Computed values

O-terminated TiN(111) with 1 ML O on the sites of the next N layer and H on 1/3 of the O atoms, reaction O-H* + MoOF4 → O-MoOF3* + HF, 0.93 nm² cell, gas at 10 Pa
functional: transition-state theory on r2SCAN+rVV10
remark: this method missed its lab check on sticking probabilities; crowded by its periodic images; the adsorbed molecule is an ion; with estimated vibrations
Arrhenius activation energy of the surface reaction starting from the adsorbed state at 250 °C: 0.32 eV
log10 of the pre-exponential factor for the reaction from the adsorbed state in s⁻¹ at 250 °C: 12.3
common logarithm of the forward reaction rate coefficient (per second, from the adsorbed state) at 250 °C: 9.3

O atom transfer from adsorbed CH₃CCHC(CH₂)O to the Al-terminated θ-CuAl₂(001) surface, leaving CH₃CCHCCH₂*
functional: harmonic transition-state theory on r2SCAN+rVV10//rev-vdW-DF2
remark: the same calculation in rev-vdW-DF2 missed its lab check on barriers
log10 kf(200 °C) in s⁻¹: 3.2
log10 kf(300 °C) in s⁻¹: 5.1
log10 kf(400 °C) in s⁻¹: 6.4
log10 of the reverse rate coefficient in s⁻¹ per surface site at 300 °C, for unit coverages of the reacting species: -7.5

a-Al₂O₃ (7.2 OH/nm²), surface O atom (bonded to H and 2 Al; donating an H bond to O; 2.5 Å below the adsorbate-free surface's top heavy atom) beside intact adsorbed BH3, coverage 0.90 per nm²
functional: r2SCAN on r2SCAN+rVV10 geometries
remark: one small patch, and a learned potential made the glass; the surface is metastable, as it has a lower form; a bond of the surface opens
ground-state QTAIM charge of O: -1.57 e
final-state partial charge on O from Bader analysis, including the charge of the core hole: -0.92 e

Lu-substituted m-phase ZrO₂ (P21/c) with a Lu cation fraction of 6.25% and a compensating O-vacancy fraction of 1.56%, stress-free, one quasi-random Zr30Lu2O63 cell
functional: r2SCAN
remark: not checked against measurements
mean optical dielectric constant: 4.78

the gas-phase dissociative electron attachment e⁻ + pyridine → C5H4N (SMILES [c]1ccncc1) + H⁻
functional: PBE0-D3(BJ)//ωB97X-D3(BJ)
remark: not checked against measurements
thermochemical threshold Eth(0 K): 4.04 eV

a-SiO₂ (4.1 OH/nm²), bis(diethylamino)silane adsorbed on a full inhibitor layer of (dimethylamino)trimethylsilane (bound by SiMe3(NMe2) + H* → SiC3H9* + C2H7N; 2.8 per nm²), less one molecule per cell,, 1.45 nm² cell
functional: transition-state theory on rev-vdW-DF2//r2SCAN+rVV10
remark: not checked against measurements; one patch of a glass that a learned potential made; the slab has a lower form; with estimated vibrations
log10 k_des (k_des in s⁻¹) for desorption of the intact molecule at 150 °C: 12.6

CaPbPd in Pnma, #62, r2SCAN structure, axes b < a < c
functional: HSE06
⟨vF⟩: 6.98 ×10⁵ m/s

gaseous Mo(Me-amd)2⁻, doublet, rearranged, anion of: bis(N,N'-dimethylacetamidinato)molybdenum
functional: ωB97X-D3(BJ)
remark: the ion is at best metastable
zero-point energy EZP: 7.108 eV

gaseous Y(iPr-fmd)2, name: bis(N,N'-diisopropylformamidinato)yttrium
functional: B2GP-PLYP-D3(BJ)//ωB97X-D3(BJ)
remark: not checked against measurements; a ground state's spin is unsure; more diffuse functions might bind the anion more; the ion is at best metastable
adiabatic electron affinity (AEA): -0.16 eV
vertical detachment energy of the anion: 0.07 eV

dissociation of adsorbed SiH₃F into SiH₃* and F* on Si-terminated NiSi₂(111)
functional: harmonic transition-state theory on rev-vdW-DF2
remark: this method missed its lab check on barriers
log10 kf(200 °C) in s⁻¹: 2.5
log10 kf(300 °C) in s⁻¹: 4.1
log10 kf(400 °C) in s⁻¹: 5.3
log10 of the reverse rate coefficient in s⁻¹ per surface site at 300 °C, for unit coverages of the reacting species: -2.7
reactive sticking coefficient at 300 °C (log10): -8.8

gallium (Ga) in Cmcm, #63, r2SCAN structure, axes a < c < b
functional: PBEsol + Boltzmann transport with a constant mean free path
remark: not checked against measurements; the lattice has imaginary phonons at 295 K in one or more functionals
transverse ordinary magnetoresistance Δρ/ρ0 (three-axis mean, B × mean free path = 100 T·nm): 0.95 %
transverse ordinary magnetoresistance Δρ/ρ0 (three-axis mean, B × mean free path = 1000 T·nm): 26 %
longitudinal Lorentz-force magnetoresistance Δρ/ρ0 (three-axis mean, B × mean free path = 100 T nm): 0.45 %
longitudinal Lorentz-force magnetoresistance Δρ/ρ0 (three-axis mean, B × mean free path = 1000 T nm): 10 %

O-precovered Ru(0001) (0.25 ML, hcp sites, 2×2), N atom (bonded to 2 C and Hf, and to Ru of the surface; one of 2 alike) of intact adsorbed Hf(NMe2)4, coverage 0.99 per nm²
functional: r2SCAN on r2SCAN+rVV10 geometries
ground-state QTAIM charge of N: -1.17 e
final-state partial charge on N from Bader analysis, including the charge of the core hole: -1.16 e
increase in the adsorbate's Bader electron population with the core hole (an overestimate of the charge transfer): 0.58
spread of the N 1s initial-state shifts across like atoms (highest minus lowest): 0.07 eV

rutile germanium oxide in P4₂/mnm, #136, substitutional copper on the germanium site, in its lowest form at each charge
functional: HSE06
remark: the supercell may bias an open shell's anisotropy; not checked against measurements
rate of change of the formation energy with equibiaxial tensile strain in (001), charge -2, Fermi level at the top of the valence band: -197 meV/%
rate of change of formation energy with axial tensile strain, stress applied along [100] only, charge -2, electron chemical potential at the valence band maximum: -54 meV/%

bare Ru(0001) versus amorphous HfO2 with 6.7 OH per nm², initial uptake of HfCl4 after the inhibitor diethyl sulfide (100 Pa; a layer with a one-molecule gap in each cell wherever it stays), precursor at 10 Pa
functional: transition-state theory on rev-vdW-DF2//r2SCAN+rVV10 (no better than guessing on published processes)
remark: this method missed its lab check on sticking probabilities; first steps on ideal surfaces, not a film's selectivity; one patch of a glass that a learned potential made; this approach missed its lab check on selectivity; uptake on HfO2 may be too high; uptake on Ru(0001) is rough
log10(R_Ru(0001)/R_HfO₂) for uptake at 150 °C: 0.0
log10(R_Ru(0001)/R_HfO₂) for uptake at 250 °C: 0.0
log10(R_Ru(0001)/R_HfO₂) for uptake at 350 °C: 0.0

polar o-HfO₂ co-doped with cation-site V (6.25%) and anion-site N (3.12%), stress-free, one quasi-random Hf30V2O62N2 cell, single domain, axis 1 the long one and 3 along the polarization as counted from fluorite
functional: PBEsol
remark: not checked against measurements
elastic tensor component C44: 81 GPa
elastic tensor component C55: 72 GPa
elastic tensor component C66: 119 GPa

a-InGaZnO₄ cooled at a rate of 270 × 10¹² K/s, Zn atom (bonded to 3 O; to 4 O without the defect; 2.16 Å from the defect) at an O vacancy (charge 0; the missing O was bonded to 1 In, 1 Ga and 2 Zn; nearest metals Ga at 1.5 Å, In at 1.9 Å, Zn at 2.2 Å, Zn at 2.5 Å and In at 3.5 Å)
functional: r2SCAN
remark: not checked against measurements; a learned potential made the glass; with the core hole its sign may differ
initial-state zinc 1s core-electron binding energy minus its mean value in the film without defects: 0.73 eV
Zn 1s binding energy shift without final-state effects, relative to the same atom in the absence of the defect: 0.69 eV

C₂H₂ on a clean silicon (100) surface, p(2×2) reconstruction with asymmetric (buckled) dimers, coverage 0.85 per nm², intact
functional: r2SCAN+rVV10
remark: this method missed its lab check
adsorption energy (negative if bound): -3.04 eV

RuAl in Pm-3m, (3 2 -1) surface, unreconstructed, vicinal to (110)
functional: LDA on rescaled PBEsol geometries
remark: not checked against measurements
surface energy: 2.9 J m⁻²

dissociation of adsorbed RhCl₂ into adsorbed RhCl and Cl on O-precovered Rh(111) (9.9 O atoms per nm²), 1.01 nm² cell
functional: r2SCAN+rVV10//rev-vdW-DF2
remark: this method puts whole depositions too far uphill; the layer rearranges into a higher form than its reference, and a lower one may exist; the search may have missed a lower arrangement of the layer; the slab's lower magnetic state isn't used
ΔE_rxn (species adsorbed separately): 0.64 eV

aqueous cleavage of the Si-N bond of SiF3-N(SiH3)2 (a cluster model of silicon nitride) by water (helped by NH4⁺), 3 further explicit waters, etchant at 1 mol/L, associative path
functional: r2SCAN-D4/SMD//B3LYP-D4
remark: this method missed its lab check; ωB97M-V's Si-N barriers are far below those from measured etch rates
activation free energy at 25 °C (largest rise from the reactants or any earlier minimum): 38.5 kJ mol⁻¹
common logarithm of the transition-state theory (TST) rate per bond per second in 1 molar etchant at 25 °C: 6.1

Mo(110), with half a layer of O in threefold hollows (2×1), Si atom (bonded to 4 F, and to O of the surface) of intact adsorbed SiF4, coverage 0.89 per nm²
functional: RPBE ΔSCF on r2SCAN+rVV10 geometries
remark: its lab check passed, but had no case like this; partly dissociated, with a bond stretched by over 18%; at best metastable, as a reacted form is lower
Fermi-referenced Si 2p3/2 XPS binding energy calibrated to a single measured peak: 103.24 eV

the gas-phase ligand exchange ScCp3 + Al(CH3)3 → Sc(CH3)Cp2 + Al(CH3)2Cp
functional: ωB97X-D3(BJ)
reaction entropy ΔSr (298 K, 1 bar): 43.7 J/(mol K)
ZPE contribution to the enthalpy of reaction: -3.9 kJ mol⁻¹

zinc blende Si₀.₅Ge₀.₅, substitutional silver on the silicon site, an ordered alloy, in its lowest form at each charge
functional: DD-r2SCAN
remark: the spin is unsure; not checked against measurements
lowest principal elastic dipole moment at charge +1 and EF = Ev (positive sign: defect expands the lattice): -1.4 eV
intermediate principal double-force moment of the defect (elastic dipole, positive = expansive), charge +1, Fermi level at the top of the valence band: 6.7 eV
largest elastic dipole eigenvalue at charge +1, Fermi energy at the valence-band maximum (positive if the lattice expands): 6.7 eV

Si–Si scission by OH⁻(aq) at Si(OH)-Si in the Si(100) cluster model (dimer backbond, H-terminated Si9 cage), 3 further explicit waters, etchant at 1 mol/L, associative path
functional: LC-ωPBE-D3(BJ)/SMD//B3LYP-D4
remark: this method missed its lab check
activation free energy at 25 °C (largest rise from the reactants or any earlier minimum): 54.3 kJ mol⁻¹
common logarithm of the transition-state theory (TST) rate per bond per second in 1 molar etchant at 25 °C: 3.3

O at the Σ3 (112)[1-10] symmetric tilt grain boundary in fcc Ir, one solute atom per 0.72 nm²
functional: r2SCAN
remark: not checked against measurements
solute segregation energy at the as-cleaved fracture surface, no redistribution to more stable sites, relative to a substitutional site in bulk Ir (negative means attraction to the surface): -3.56 eV

a-Al₃O₃N, one Ar atom, at one cell's bottleneck, in a ring of 6 Al, 1 N and 5 O atoms, centred 1.33 Å from the nearest atom of the undisturbed glass, closest contact Ar to O 2.58 Å
functional: r2SCAN on r2SCAN+rVV10 geometries
remark: not checked against measurements; a learned potential made the glass; bonds of the glass change; a lower path may be missing
permeation energy barrier ΔE_perm (top of the easiest pathway through the glass, with the free gas as zero): 6.22 eV
activation energy for diffusion, from the most stable site to the top of the easiest path through the glass: 3.64 eV

vanadium mononitride (VN) in P6̄m2, #187, vacancy-mediated cobalt diffusion, on N's site, paired with a vacancy of N
functional: r2SCAN
remark: not checked against measurements
solute–vacancy binding energy (positive = attractive): 1.21 eV

4H-SiC in P63mc, Co on C's site, 4H polytype, quasi-cubic (k) C site, charge -1, Co relaxed off the site, like an interstitial beside a vacancy
functional: r2SCAN
closest Co···C contact distance among C atoms adjacent to Co or to its site before relaxation: 2.05 angstrom
Co–C stretching force constant for the nearest C among the neighbors of Co and of its initial site: 8.0 eV/Å²
d(Co–Si) for the 3 closest Si neighboring Co or its starting site: 2.09 angstrom
Co–Si stretching force constant for the 3 nearest Si atoms among the neighbors of Co and of its initial site: 12.5 eV/Å²
length of each of the 2nd through 3rd shortest Co–C contacts, counting neighbors of Co and of its unrelaxed position: 2.10 angstrom
k_stretch(Co–C) for the 2nd–3rd nearest C neighbouring Co or its starting site: 5.8 eV/Å²

amorphous oxide with a metal composition of In:Ga:Zn = 10:1:1, O atom (bonded to 4 In; 3.31 Å from the defect) at interstitial H (charge -1; as a hydroxyl; nearest metals In at 2.6 Å, In at 2.6 Å, In at 2.6 Å, In at 2.7 Å and In at 3.4 Å)
functional: r2SCAN
remark: not checked against measurements; a learned potential made the glass; it may ionize in a larger cell; metals trap two of the electrons, and in HSE06 such forms are almost never as stable as charge +1; without the cell's charged background, about 0.2 eV higher per unit of positive charge; with the core hole its sign may differ
initial-state oxygen 1s core-electron binding energy minus its mean value in the film without defects: 0.00 eV
O 1s binding energy shift without final-state effects, relative to the same atom in the absence of the defect: -0.04 eV

gas-phase dissociative ionization e⁻ + GaMe2 → GaMe⁺ + CH3 + 2 e⁻
functional: PBE0-D3(BJ)//ωB97X-D3(BJ)
remark: not checked against measurements
thermochemical threshold Eth(0 K): 9.17 eV

CsCl-type GaIr in Pm3̄m, #221, r2SCAN structure
functional: r2SCAN
⟨vF⟩: 9.01 ×10⁵ m/s

gas-phase reaction Al(CH3)ClI → AlI + CH3Cl
functional: transition-state theory on r2SCAN-D4//PBE0-D3(BJ) with Lindemann falloff
remark: the same calculation in ωB97M-V missed its lab check on main-group rates; the program warned about an electronic state
log10 of the first-order rate constant in s⁻¹ at 300 °C under 100 Pa of N₂: -24.1